Simulation summary

At the ωB97M-V/SMD//B3LYP-D4 level, Si–N bond cleavage by aqueous H₂F₃⁻ in the silicon nitride cluster model Si(NH₂)(OH)₂-N(SiH₃)₂ (explicit solvation by 3 further H2O, 1 mol dm⁻³ etchant, by an associative mechanism) (remark: this method missed its lab check) shows an electronic energy of the reactant complex relative to the separated reactants of -78.2 kJ/mol, an electronic energy of the first transition state relative to the separated reactants (Si-F forms) of -62.9 kJ/mol, an electronic energy of the first intermediate relative to the separated reactants (adduct) of -112.2 kJ/mol, an electronic energy of the second transition state relative to the separated reactants (Si-F forms and H transfer) of -83.4 kJ/mol, an electronic energy of the second intermediate relative to the separated reactants (adduct) of -116.0 kJ/mol and an electronic energy of the third transition state relative to the separated reactants (2 H transfers) of -87.3 kJ/mol. At the ωB97M-V/SMD//B3LYP-D4 level, the aqueous cleavage of the Si-C bond of SiF3-C≡CH (a cluster model of a low-k film, as made or after a plasma) by acid hydrolysis with H3O⁺ (explicit solvation by 3 further H2O, 1 mol dm⁻³ etchant, by an associative mechanism) (remark: this method missed its lab check; probably too high, as the hydronium must stay beside the bond) shows an electronic energy of the reactant complex relative to the separated reactants of -22.3 kJ/mol, an electronic energy of the first transition state relative to the separated reactants (Si-O forms and 2 H transfers) of 30.2 kJ/mol, an electronic energy of the intermediate relative to the separated reactants (adduct) of -23.1 kJ/mol, an electronic energy of the second transition state relative to the separated reactants (Si-C breaks and H transfer) of 69.6 kJ/mol and an electronic energy of the product complex relative to the separated reactants of -82.2 kJ/mol. According to ωB97M-V/SMD//B3LYP-D4, the reaction of the F⁻ anion with In(OH)₂(H₂O)–NHIn(OH)₂(H₂O) (model compound for InN) that cleaves the In–N linkage in water (3 extra explicit H2O, [etchant] = 1 M, incoming ligand coordinates to the metal first) (remark: this method missed its lab check; includes the metal's uptake of water; the metal may hold too few waters; forms with a further bridge, which can be much lower, were left out) has an electronic energy of the reactant complex relative to the separated reactants of -108.9 kJ/mol, an electronic energy of the first transition state relative to the separated reactants (In-F forms) of -83.3 kJ/mol, an electronic energy of the second transition state relative to the separated reactants (In-N breaks) of -49.3 kJ/mol and an electronic energy of the product complex relative to the separated reactants of -110.4 kJ/mol. At the ωB97M-V/SMD//B3LYP-D4 level, Ge-H scission in the SiGe cluster model Ge(SiH₃)₃-H by H2O, assisted by NH₃, in water (with 3 extra water molecules treated explicitly, 1 mol L⁻¹ etchant, direct pathway involving no adduct) (remark: this method missed its lab check) shows an electronic energy of the reactant complex relative to the separated reactants of -26.5 kJ/mol, an electronic energy of the transition state relative to the separated reactants (Ge-O forms, Ge-H breaks and H transfer) of 103.1 kJ/mol and an electronic energy of the product complex relative to the separated reactants of 6.3 kJ/mol. At the ωB97M-V/SMD//B3LYP-D4 level, Ge cluster model Ge(OH)₂F-GeH₃ undergoing Ge-Ge oxidation by peroxyacetic acid in water (3 additional explicit water molecules, 1 M etchant, stepwise oxidation) (remark: this method missed its lab check) shows an electronic energy of the reactant complex relative to the separated reactants of -45.2 kJ/mol, an electronic energy of the first transition state relative to the separated reactants (Ge-O forms and 2 H transfers) of 7.9 kJ/mol, an electronic energy of the first intermediate relative to the separated reactants (adduct) of -29.3 kJ/mol, an electronic energy of the second transition state relative to the separated reactants (Ge-O forms) of -7.7 kJ/mol, an electronic energy of the second intermediate relative to the separated reactants (adduct) of -20.6 kJ/mol and an electronic energy of the product complex relative to the separated reactants of -413.7 kJ/mol. At the ωB97M-V/SMD//B3LYP-D4 level, Si–C bond cleavage by HF in the low-k organosilicate cluster model Si(OH)₃-CH₃ in aqueous solution (explicit solvation by 2 further H2O, 1 mol dm⁻³ etchant, by an associative mechanism) (remark: this method missed its lab check) shows an electronic energy of the reactant complex relative to the separated reactants of -36.0 kJ/mol, an electronic energy of the first transition state relative to the separated reactants (Si-F forms and 2 H transfers) of 15.0 kJ/mol, an electronic energy of the intermediate relative to the separated reactants (adduct) of 4.3 kJ/mol, an electronic energy of the second transition state relative to the separated reactants (Si-C breaks and H transfer) of 106.6 kJ/mol and an electronic energy of the product complex relative to the separated reactants of -141.7 kJ/mol. At the ωB97M-V/SMD//B3LYP-D4 level, the aqueous cleavage of the Si-O bond of Si(OH)2-O in the ring Si(OH)2O(SiH2O) (a cluster model of strained SiO2) by HO2⁻ (keeping its O-O bond) (explicit solvation by 3 further H2O, 1 mol dm⁻³ etchant, by an associative mechanism) (remark: this method missed its lab check) shows an electronic energy of the reactant complex relative to the separated reactants of -95.2 kJ/mol, an electronic energy of the first transition state relative to the separated reactants (Si-O forms) of -52.9 kJ/mol, an electronic energy of the intermediate relative to the separated reactants (adduct) of -123.7 kJ/mol, an electronic energy of the second transition state relative to the separated reactants (Si-O breaks) of -108.4 kJ/mol and an electronic energy of the product complex relative to the separated reactants of -156.5 kJ/mol. At the ωB97M-V/SMD//B3LYP-D4 level, the aqueous cleavage of the Ti-N bond of Ti(OH)3-NHTi(OH)3 (a cluster model of the oxidised surface of a nitride of Ti) by HF2⁻ with NH4⁺ (3 extra explicit H2O, [preassociated etchant] = 1 M, via initial coordination of the entering group to the metal) (remark: this method missed its lab check; includes the metal's uptake of water; the metal may hold too few waters; forms with a further bridge, which can be much lower, were left out) shows an electronic energy of the reactant complex relative to the separated reactants of -121.5 kJ/mol, an electronic energy of the first transition state relative to the separated reactants (Ti-F forms) of -112.6 kJ/mol, an electronic energy of the first intermediate relative to the separated reactants (with the bond whole and a new group other than water on the metal) of -159.2 kJ/mol, an electronic energy of the second transition state relative to the separated reactants (Ti-F forms) of -134.5 kJ/mol and an electronic energy of the product complex relative to the separated reactants of -227.8 kJ/mol. According to ωB97M-V/SMD//B3LYP-D4, the aqueous cleavage of the Ti-O bond of TiF3-OSi(OH)3 (a cluster model of a silicate of Ti) by F⁻ (3 further explicit waters, etchant at 1 mol/L, a path on which the metal first binds the new group) (remark: this method missed its lab check; includes the metal's uptake of water; the metal may hold too few waters; forms with a further bridge, which can be much lower, were left out) has an electronic energy of the reactant complex relative to the separated reactants of -146.2 kJ/mol, an electronic energy of the first transition state relative to the separated reactants (Ti-F forms and 2 H transfers) of -95.6 kJ/mol, an electronic energy of the intermediate relative to the separated reactants (with the bond whole and a new group other than water on the metal) of -138.5 kJ/mol and an electronic energy of the product complex relative to the separated reactants of -142.4 kJ/mol. According to ωB97M-V/SMD//B3LYP-D4, the aqueous cleavage of the Sn-O bond of Sn(CH3)(OH)2-OSn(OH)2CH3 (a cluster model of a tin-oxo resist) by HO2⁻ (keeping its O-O bond) (3 extra explicit H2O, [etchant] = 1 M, incoming ligand coordinates to the metal first) (remark: this method missed its lab check; includes the metal's uptake of water; the metal may hold too few waters; forms with a further bridge, which can be much lower, were left out) has an electronic energy of the reactant complex relative to the separated reactants of -130.7 kJ/mol, an electronic energy of the first transition state relative to the separated reactants (Sn-O forms and 2 H transfers) of -84.1 kJ/mol, an electronic energy of the intermediate relative to the separated reactants (with the bond whole and a new group other than water on the metal) of -126.1 kJ/mol and an electronic energy of the second transition state relative to the separated reactants (Sn-O breaks) of -100.7 kJ/mol. At the ωB97M-V/SMD//B3LYP-D4 level, the aqueous cleavage of the Al-N bond of AlCl2(H2O)-NH2 (a cluster model of AlN) by H3PO4 (3 further explicit waters, etchant at 1 mol/L, a path on which the metal first binds the new group) (remark: this method missed its lab check; includes the metal's uptake of water; the metal may hold too few waters) shows an electronic energy of the reactant complex relative to the separated reactants of -101.8 kJ/mol, an electronic energy of the first transition state relative to the separated reactants (Al-O forms) of -58.0 kJ/mol, an electronic energy of the first intermediate relative to the separated reactants (with the bond whole and a new group other than water on the metal) of -77.7 kJ/mol, an electronic energy of the second transition state relative to the separated reactants (3 H transfers) of -71.0 kJ/mol, an electronic energy of the second intermediate relative to the separated reactants (with the bond whole and a new group other than water on the metal) of -120.6 kJ/mol and an electronic energy of the third transition state relative to the separated reactants (Al-N breaks and H transfer) of -51.2 kJ/mol. According to ωB97M-V/SMD//B3LYP-D4, Si–N bond cleavage by aqueous HF₂⁻ in the silicon nitride cluster model SiF₃-NHSiH₃ (explicit solvation by 4 further H2O, 1 mol dm⁻³ etchant, by an associative mechanism) (remark: this method missed its lab check) has an electronic energy of the reactant complex relative to the separated reactants of -24.5 kJ/mol, an electronic energy of the first transition state relative to the separated reactants (Si-F forms and H transfer) of -27.5 kJ/mol, an electronic energy of the first intermediate relative to the separated reactants (adduct) of -85.3 kJ/mol, an electronic energy of the second transition state relative to the separated reactants (H transfer) of -64.3 kJ/mol, an electronic energy of the second intermediate relative to the separated reactants (adduct) of -73.2 kJ/mol and an electronic energy of the third transition state relative to the separated reactants (Si-O forms) of -74.1 kJ/mol. According to ωB97M-V/SMD//B3LYP-D4, the aqueous cleavage of the Si-Si bond of SiH-Si at a corner of a ten-atom cage cut from silicon and capped with H, as on a (111) face (a cluster model of silicon) by water (helped by H3PO4) (explicit solvation by 3 further H2O, 1 mol dm⁻³ etchant, by an associative mechanism) (remark: this method missed its lab check) has an electronic energy of the reactant complex relative to the separated reactants of -33.1 kJ/mol, an electronic energy of the first transition state relative to the separated reactants (Si-O forms and H transfer) of 109.2 kJ/mol, an electronic energy of the first intermediate relative to the separated reactants (adduct) of 94.2 kJ/mol, an electronic energy of the second transition state relative to the separated reactants (Si-Si breaks) of 92.1 kJ/mol, an electronic energy of the second intermediate relative to the separated reactants (with the bond broken and a new group on the center) of 92.9 kJ/mol and an electronic energy of the third transition state relative to the separated reactants (2 H transfers) of 100.0 kJ/mol. At the ωB97M-V/SMD//B3LYP-D4 level, HCl attack on a Sc(OH)F(H₂O)-NHSc(OH)₂(H₂O) cluster representing ScN with Sc–N bond rupture in aqueous medium (3 extra explicit H2O, [preassociated etchant] = 1 M, via initial coordination of the entering group to the metal) (remark: this method missed its lab check; includes the metal's uptake of water; the metal may hold too few waters; forms with a further bridge, which can be much lower, were left out) shows an electronic energy of the reactant complex relative to the separated reactants of -208.9 kJ/mol, an electronic energy of the first transition state relative to the separated reactants (Sc-Cl forms) of -181.5 kJ/mol, an electronic energy of the intermediate relative to the separated reactants (with the bond whole and a new group other than water on the metal) of -207.6 kJ/mol, an electronic energy of the second transition state relative to the separated reactants (Sc-N breaks and H transfer) of -152.5 kJ/mol and an electronic energy of the product complex relative to the separated reactants of -257.9 kJ/mol. At the ωB97M-V/SMD//B3LYP-D4 level, the cleavage of the Ge–Si bond by aqueous HF₂⁻ in the Ge(OH)F₂-SiH₃ cluster model of SiGe (explicit solvation by 3 further H2O, 1 mol dm⁻³ etchant, by an associative mechanism) (remark: this method missed its lab check) shows an electronic energy of the reactant complex relative to the separated reactants of -46.7 kJ/mol, an electronic energy of the first intermediate relative to the separated reactants (adduct) of -70.0 kJ/mol, an electronic energy of the second transition state relative to the separated reactants (Ge-F forms and H transfer) of -38.0 kJ/mol, an electronic energy of the second intermediate relative to the separated reactants (adduct) of -39.8 kJ/mol, an electronic energy of the third transition state relative to the separated reactants (Ge-Si breaks and H transfer) of 87.3 kJ/mol and an electronic energy of the product complex relative to the separated reactants of -91.3 kJ/mol. According to ωB97M-V/SMD//B3LYP-D4, hydrolysis of the Ge–Si bond in the SiGe cluster model GeH₂(SiH₃)-SiH₃ by H2O in aqueous solution (no added explicit water, 1 mol L⁻¹ etchant, direct reaction path bypassing any adduct) (remark: this method missed its lab check) has an electronic energy of the reactant complex relative to the separated reactants of -9.7 kJ/mol, an electronic energy of the transition state relative to the separated reactants (Ge-O forms, Ge-Si breaks and H transfer) of 187.2 kJ/mol and an electronic energy of the product complex relative to the separated reactants of 2.6 kJ/mol. At the ωB97M-V/SMD//B3LYP-D4 level, the aqueous cleavage of the Ge-Si bond of Ge(OH)3-SiH3 (a cluster model of SiGe) by HF with H3O⁺ (3 further explicit waters, etchant at 1 mol/L, its parts already together, associative path) (remark: this method missed its lab check) shows an electronic energy of the reactant complex relative to the separated reactants of -55.2 kJ/mol, an electronic energy of the first transition state relative to the separated reactants (Ge-F forms and 2 H transfers) of -27.1 kJ/mol, an electronic energy of the intermediate relative to the separated reactants (adduct) of -65.6 kJ/mol, an electronic energy of the second transition state relative to the separated reactants (Ge-Si breaks and 3 H transfers) of 134.3 kJ/mol and an electronic energy of the product complex relative to the separated reactants of -59.9 kJ/mol. According to ωB97M-V/SMD//B3LYP-D4, the oxidation of the Si–H bond in SiH₃-H by H₂SO₅ in aqueous solution (1 mol dm⁻³ preassociated etchant, 3 further water molecules treated explicitly, oxidation in one elementary step) (remark: this method missed its lab check) has an electronic energy of the reactant complex relative to the separated reactants of -13.2 kJ/mol and an electronic energy of the product complex relative to the separated reactants of -457.9 kJ/mol. At the ωB97M-V/SMD//B3LYP-D4 level, the reaction of NH₂OH, via its O atom, with the TiO₂ cluster model Ti(OH)₃-OTi(OH)₃ that breaks the Ti–O bond in aqueous solution (3 extra explicit H2O, [etchant] = 1 M, incoming ligand coordinates to the metal first) (remark: this method missed its lab check; includes the metal's uptake of water; the metal may hold too few waters; forms with a further bridge, which can be much lower, were left out) shows an electronic energy of the reactant complex relative to the separated reactants of -76.8 kJ/mol, an electronic energy of the first transition state relative to the separated reactants (Ti-O forms and H transfer) of -72.4 kJ/mol, an electronic energy of the intermediate relative to the separated reactants (with the bond whole and a new group other than water on the metal) of -99.2 kJ/mol, an electronic energy of the second transition state relative to the separated reactants (Ti-O breaks) of -62.4 kJ/mol and an electronic energy of the product complex relative to the separated reactants of -75.6 kJ/mol. According to ωB97M-V/SMD//B3LYP-D4, the aqueous cleavage of the Si-N bond of SiF2-NH in the ring SiF2NH(SiH2NH)3 (a cluster model of silicon nitride) by F⁻ (3 further explicit waters, etchant at 1 mol/L, associative path) (remark: this method missed its lab check) has an electronic energy of the reactant complex relative to the separated reactants of -43.1 kJ/mol, an electronic energy of the first transition state relative to the separated reactants (Si-O forms and H transfer) of -24.5 kJ/mol, an electronic energy of the first intermediate relative to the separated reactants (adduct) of -61.4 kJ/mol, an electronic energy of the second transition state relative to the separated reactants (H transfer) of -34.9 kJ/mol, an electronic energy of the second intermediate relative to the separated reactants (adduct) of -76.2 kJ/mol and an electronic energy of the third intermediate relative to the separated reactants (adduct) of -76.1 kJ/mol. According to ωB97M-V/SMD//B3LYP-D4, the reaction of the F⁻ anion with Sn(OH)F₂–OSn(OH)₃ (model compound for SnO₂) that cleaves the Sn–O linkage in water (3 extra explicit H2O, [etchant] = 1 M, incoming ligand coordinates to the metal first) (remark: this method missed its lab check; includes the metal's uptake of water; the metal may hold too few waters; forms with a further bridge, which can be much lower, were left out) has an electronic energy of the reactant complex relative to the separated reactants of -212.8 kJ/mol, an electronic energy of the intermediate relative to the separated reactants (with the bond whole and a new group other than water on the metal) of -262.7 kJ/mol, an electronic energy of the second transition state relative to the separated reactants (Sn-O breaks) of -194.6 kJ/mol and an electronic energy of the product complex relative to the separated reactants of -220.3 kJ/mol. According to ωB97M-V/SMD//B3LYP-D4, Si-N bond breaking by H2O, with assistance from H₃PO₄, in the water-solvated SiF₃-N(CH₃)₂ cluster model of SiCN (explicit solvation by 3 further H2O, 1 mol dm⁻³ etchant, by an associative mechanism) (remark: this method missed its lab check) has an electronic energy of the reactant complex relative to the separated reactants of -31.0 kJ/mol, an electronic energy of the first transition state relative to the separated reactants (Si-O forms and H transfer) of -16.9 kJ/mol, an electronic energy of the first intermediate relative to the separated reactants (adduct) of -126.1 kJ/mol, an electronic energy of the second transition state relative to the separated reactants (Si-O forms) of -99.5 kJ/mol, an electronic energy of the second intermediate relative to the separated reactants (adduct) of -153.4 kJ/mol and an electronic energy of the third transition state relative to the separated reactants (Si-O breaks and 2 H transfers) of -84.4 kJ/mol. According to ωB97M-V/SMD//B3LYP-D4, the aqueous oxidation of the Si-H bond of SiH(CH3)2-H (a cluster model of hydrogen-rich SiC or SiCO) by peracetic acid (3 additional explicit water molecules, 1 M etchant, single-step oxidation) (remark: this method missed its lab check) has an electronic energy of the reactant complex relative to the separated reactants of -25.0 kJ/mol and an electronic energy of the product complex relative to the separated reactants of -471.3 kJ/mol. At the ωB97M-V/SMD//B3LYP-D4 level, HBr attack on a Ti(OH)₃-OTi(OH)₃ cluster representing TiO₂ with Ti–O bond rupture in aqueous medium (3 extra explicit H2O, [preassociated etchant] = 1 M, via initial coordination of the entering group to the metal) (remark: this method missed its lab check; includes the metal's uptake of water; the metal may hold too few waters; forms with a further bridge, which can be much lower, were left out) shows an electronic energy of the reactant complex relative to the separated reactants of -111.1 kJ/mol, an electronic energy of the first transition state relative to the separated reactants (Ti-Br forms) of -68.6 kJ/mol, an electronic energy of the intermediate relative to the separated reactants (with the bond whole and a new group other than water on the metal) of -91.8 kJ/mol and an electronic energy of the product complex relative to the separated reactants of -68.6 kJ/mol.